Computed values

| formula | case | method | remark | result |
|---|---|---|---|---|
| dissociation of adsorbed SiF3N(CH3)2 into adsorbed N(CH3)2 and SiF3 on Si-terminated C49 TiSi2(021) (lattice parameters a < c < b) | - | harmonic transition-state theory on RPBE//rev-vdW-DF2 | DFT didn't follow the whole path; the reactant is unbound in this method, so this means little | log10 of the forward rate constant in s⁻¹ at 200 °C -3.1; log10 of the forward rate constant in s⁻¹ at 300 °C -0.7; log10 of the forward rate constant in s⁻¹ at 400 °C 0.9 |
| reaction Rh(acac)(CO)2* → Rh(CO)2* + acac* on Rh(111) precovered with 5.7 NH per nm² | 1.57 nm² cell, acac: acetylacetonate | harmonic transition-state theory on r2SCAN+rVV10//rev-vdW-DF2 | the same calculation in rev-vdW-DF2 missed its lab check on clean surfaces' barriers; DFT didn't follow the whole path; the slab's lower magnetic state isn't used; may be too fast, as any rise to the separated fragments isn't counted | log10 of the forward rate constant in s⁻¹ at 200 °C -3.0; log10 of the forward rate constant in s⁻¹ at 300 °C -0.2; log10 of the forward rate constant in s⁻¹ at 400 °C 1.8; log10 of the unblocked reaction probability per gas-surface encounter at 300 °C (no blocking by the layer) 0.0 |
| AlBrCl(ads) → AlBr(ads) + Cl(ads) on Al-terminated γ-TiAl(110) | - | harmonic transition-state theory on optB88-vdW//rev-vdW-DF2 | the same calculation in rev-vdW-DF2 missed its lab check on barriers | log10 of the forward rate constant in s⁻¹ at 200 °C 9.2; log10 of the forward rate constant in s⁻¹ at 300 °C 9.8; log10 of the forward rate constant in s⁻¹ at 400 °C 10.2; common logarithm of the rate constant of the back reaction in s⁻¹ per site, at 300 °C and unit coverages 11.8 |
| reaction Mo((CH3)3CN)2(N(CH3)2)2* → Mo(CH3C(CH2)(CH3)N)((CH3)3CN)(N(CH3)2)2* + H* on Mo(110) precovered with 4.6 NH per nm² | surface cell area 1.75 nm² | harmonic transition-state theory on optB88-vdW//rev-vdW-DF2 | the same calculation in rev-vdW-DF2 missed its lab check on clean surfaces' barriers; may be too fast, as any rise to the separated fragments isn't counted | log10 of the forward rate constant in s⁻¹ at 200 °C 5.5; log10 of the forward rate constant in s⁻¹ at 300 °C 6.8; log10 of the forward rate constant in s⁻¹ at 400 °C 7.7; log10 of the unblocked reaction probability per gas-surface encounter at 300 °C (no blocking by the layer) 0.0 |
| the reaction CoH(PF3)4* + H* → Co(PF3)4* + H2* on Al/Co-terminated CoAl(110) | - | harmonic transition-state theory on rev-vdW-DF2 | this method missed its lab check on barriers; only an estimate, as no saddle converged | log10 of the forward rate constant in s⁻¹ at 200 °C, per site at unit coverages 5.6; log10 of the forward rate constant in s⁻¹ at 300 °C, per site at unit coverages 6.8; log10 of the forward rate constant in s⁻¹ at 400 °C, per site at unit coverages 7.7; common logarithm of the rate constant of the back reaction in s⁻¹ per site, at 300 °C and unit coverages 2.6 |
| reaction SiC* → C* + Si* on Al-terminated θ-CuAl2(001) | - | harmonic transition-state theory on optB88-vdW//rev-vdW-DF2 | the same calculation in rev-vdW-DF2 missed its lab check on barriers; the saddle has no imaginary mode on a rigid slab | log10 of the forward rate constant in s⁻¹ at 200 °C 6.5; log10 of the forward rate constant in s⁻¹ at 300 °C 7.6; log10 of the forward rate constant in s⁻¹ at 400 °C 8.3; common logarithm of the rate constant of the back reaction in s⁻¹ per site, at 300 °C and unit coverages 4.7 |
| reaction HN(CH3)2* → N(CH3)2* + H* on Si-terminated tetragonal MoSi2(112) precovered with 2.4 N(CH3)2 per nm² | surface cell area 1.24 nm² | harmonic transition-state theory on r2SCAN+rVV10//rev-vdW-DF2 | the same calculation in rev-vdW-DF2 missed its lab check on clean surfaces' barriers | log10 of the forward rate constant in s⁻¹ at 200 °C 2.5; log10 of the forward rate constant in s⁻¹ at 300 °C 4.3; log10 of the forward rate constant in s⁻¹ at 400 °C 5.6; common logarithm of the rate constant of the back reaction in s⁻¹ per site, at 300 °C and unit coverages 2.1 |
| reaction Ru(EtCp)(dmpd)* → Ru(cyclo[C(CHCH3)CHCHCHCH])(dmpd)* + H* on Ru(0001) precovered with 3.8 NH per nm² | 1.59 nm² cell, dmpd: 2,4-dimethylpentadienyl | harmonic transition-state theory on RPBE//rev-vdW-DF2 | may be too fast, as any rise to the separated fragments isn't counted; the reactant is unbound in this method, so this means little | log10 of the forward rate constant in s⁻¹ at 200 °C 4.7; log10 of the forward rate constant in s⁻¹ at 300 °C 6.2; log10 of the forward rate constant in s⁻¹ at 400 °C 7.2 |